PBEsol gives MnFeNiGa (No. 216) an elastic modulus C12 of 183.0 GPa, an elastic modulus C44 of 148.1 GPa, a maximum spin magnetic moment on a single atom of 2.722 μB, a Poisson's ratio from the Hill-averaged bulk and shear moduli of 0.316, an isotropic aggregate VP of 6.111 km/s and a polycrystalline shear wave velocity of 3.168 km/s.